Calculated properties

Calculations on HCl adsorbed on Si(100)-(2×1), with one Cl on each dimer atom (coverage 0.85 per nm², intact) with r2SCAN+rVV10 yield a surface deformation energy of 0.00 eV, a ΔE_def of the adsorbate of 0.00 eV, an interaction energy of the deformed adsorbate and surface of -0.16 eV, a nonlocal dispersion component of E_ads of -0.08 eV, a change in vibrational zero-point energy (ZPE) due to adsorption of 0.02 eV and a largest harmonic wavenumber of the adsorbed species of 2929 cm^-1.
With ωB97M-V/SMD//B3LYP-D4 with no outer waters, we obtain for [Ru(C2H7NO)(H2O)4]²⁺ dissolved in water (octahedral, singlet, ligand bound by 1 alcohol OH and 1 amine N, protonated at coordinated alcohol O; ligand, in any protonation state: ethanolamine) a Ru partial atomic charge (IAO) of 0.88 e, an intrinsic atomic orbital charge on the ethanolamine ligand of 0.46 e, a mean q_IAO per H₂O ligand of 0.17 e and a maximum hydrogen IAO charge of 0.436 e.
Calculations on the reaction Hf(NMe2)4 → C8H23HfN4* + H* (by C-H scission; Hf(NMe2)4 = tetrakis(dimethylamido)hafnium) at a full inhibitor layer of trimethoxy(phenyl)silane (bound by SiPh(OMe)3 → SiC9H13O3* + ½ H2; 1.3 per nm²) on clean tungsten (110) surface (1.48 nm² cell, gas at 10 Pa) with transition-state theory on r2SCAN+rVV10 (remark: not checked against measurements; other bonds change too; with estimated vibrations) yield a log k_b (base 10, backward reaction, s⁻¹) at 250 °C of -1.9.
Calculations on the gas-phase ion-pair formation e⁻ + SbH → Sb⁺ + H⁻ + e⁻ with PBE0-D3(BJ)//ωB97X-D3(BJ) (remark: not checked against measurements; an atom's spin-orbit lowering may be too small) yield a thermochemical threshold at 0 K of 10.61 eV.
With transition-state theory on rev-vdW-DF2//r2SCAN+rVV10, we obtain for the reaction O-H* + Ru(chd)(CO)3 → O-Ru(CO)3(chd·H)* (Ru(chd)(CO)3 = tricarbonyl(1,3-cyclohexadiene)ruthenium) at a full inhibitor layer of trimethoxy(propyl)silane (bound by Si(nPr)(OMe)3 + H* → SiC5H13O2* + CH4O; 2.8 per nm²), less one molecule per cell, on amorphous SiO2 surface bearing 4.1 OH groups per nm² (1.45 nm² cell, gas at 10 Pa) (remark: not checked against measurements; one patch of a glass that a learned potential made; the slab has a lower form; with estimated vibrations) a log10 of the surface reaction rate constant relative to the adsorbed state, k in s⁻¹, T = 250 °C of -4.0.
Calculations on one Ag atom on free-standing monolayer h-BN with a Stone-Wales defect (where it lands from below) with r2SCAN+rVV10 (remark: the atom heals the defect) yield a Bader partial charge of silver of 0.01 e, an Ag magnetic moment (Hirshfeld) of 0.85 μB, a net spin magnetization of 1 μB and a minimum Ag–B distance of 2.74 Å.
With harmonic transition-state theory on optB88-vdW//rev-vdW-DF2, we obtain for SiF2CH3* → CH3* + SiF2* on Si-terminated IrSi(011) (b < a < c) (remark: the same calculation in rev-vdW-DF2 missed its lab check on barriers) a log10 k_f(200 °C) in s⁻¹ of 5.5, a log10 k_f(300 °C) in s⁻¹ of 6.8, a log10 k_f(400 °C) in s⁻¹ of 7.7 and a base-10 logarithm of the per-site reverse rate constant in s⁻¹ at 300 °C and unit coverages of 2.0.
With transition-state theory on optB88-vdW//r2SCAN+rVV10, we obtain for Mo(C6H6)2 adsorbed on a full inhibitor layer of acetic acid (bound by AcOH + OH* → C2H3O2* + H2O; 5.4 per nm²), less one molecule per cell, on amorphous Al2O3 surface bearing 7.2 OH groups per nm² (1.11 nm² cell) (remark: not checked against measurements; a structure isn't fully relaxed; one patch of a glass that a learned potential made; the reference layer relaxed to a lower form; the slab has a lower form; with estimated vibrations) an Arrhenius activation energy E_a,des for desorption of the intact molecule, T = 250 °C of 0.88 eV, a base-10 logarithm of the rate constant for desorption of the intact molecule in s⁻¹ at 150 °C of 5.9, a base-10 logarithm of the rate constant for desorption of the intact molecule in s⁻¹ at 250 °C of 7.9 and a base-10 logarithm of the rate constant for desorption of the intact molecule in s⁻¹ at 350 °C of 9.3.
With r2SCAN+rVV10//rev-vdW-DF2, we obtain for CH4(ads) → CH3(ads) + H(ads) on CoAl(110) with mixed Al/Co termination (remark: the same calculation in rev-vdW-DF2 missed its lab check; the slab's lower magnetic state isn't used) an activation barrier relative to the adsorbed reactant of 0.51 eV and a transition-state energy referenced to the vapor-phase reactant of 0.39 eV.
Calculations on the reaction [CHO2]* + Ru(tmm)(CO)3 → [CHO2]Ru(tmm)(CO)2* + CO (Ru(tmm)(CO)3 = tricarbonyl(trimethylenemethane)ruthenium) at a full inhibitor layer of HCOOH (bound by HCOOH → CHO2* + ½ H2; 7.6 per nm²), less one molecule per cell, on clean ruthenium (0001) surface (1.57 nm² cell, gas at 10 Pa) with transition-state theory on rev-vdW-DF2//r2SCAN+rVV10 (remark: not checked against measurements; from a constrained structure, not a true saddle; the final products' energy is unknown; with estimated vibrations) yield a log10(r_net / s⁻¹) per site at 150 °C, competing reactions neglected of -26.1, a log10(r_net / s⁻¹) per site at 250 °C, competing reactions neglected of -21.4 and a log10(r_net / s⁻¹) per site at 350 °C, competing reactions neglected of -18.1.
Calculations on an ordered substitutional alloy with Sc occupying 1/2 of the Al sites in aluminium nitride (P63mc) (wurtzite structure, neutral AlScN2 cell of symmetry P3m1, Sc fills whole (0001) planes, in shear on (10-10) along [-12-10], other stresses relaxed) with DFT (r2SCAN) yield a Cauchy shear stress τ under 1.4% shear deformation of 1.10 GPa, a Cauchy shear stress τ under 3.5% shear deformation of 2.72 GPa, a Cauchy shear stress τ under 7% shear deformation of 5.14 GPa, a Cauchy shear stress τ under 10.5% shear deformation of 6.99 GPa, a Cauchy shear stress τ under 14% shear deformation of 8.11 GPa and a Cauchy shear stress τ under 16.5% shear deformation of 8.36 GPa.
With DD-RSH-CAM, we obtain for Al on Ca's site in CaF2 (Fm-3m) (remark: this method missed its lab check) a highest stable charge state of 1 e and a lower limit of the stable charge states of -1 e.